DFT results

crystal, symmetry, system, theory, remark, spring constant for stretching between sodium and the closest oxygen atom [eV/Å²], k_stretch(Na–O) for the 2nd–3rd closest O atoms to Na [eV/Å²], Na–O stretching force constant for the 4th nearest O atom [eV/Å²], Na–O stretching force constant for the 5th nearest O atom [eV/Å²], Na–O stretching force constant for the 6th nearest O atom [eV/Å²]
β-Ga2O3, C2/m, "Na on Ga's site, octahedral Ga site, neutral", r2SCAN, "rough, as an atom is too loosely held to be harmonic", 6.7, 4.1, 2.7, 2.4, 1.6